DFT results

Cl impurity at the Σ7 (321)[1̄11] symmetric tilt grain boundary of face-centered cubic Rh, substituting on the most open Rh site, one solute atom per 0.81 nm² by r2SCAN (remark: this method missed its lab check) -> E_seg relative to a substitutional site in bulk Rh (negative if bound) -1.62 eV